DFT results

Formula	Space group	Method	Wavenumber of the lowest-lying optical phonon at the Brillouin zone centre (negative if imaginary) [1/cm]
Mg$_3$HfTi$_2$N$_6$ (magnesium hafnium titanium nitride)	#12	PET-OMAD-S+D3(BJ) (machine-learned potential)	115.7
LaCu$_2$InO$_4$ (lanthanum copper indium oxide)	#164	MACE-MPA-0 (machine-learned potential)	36.96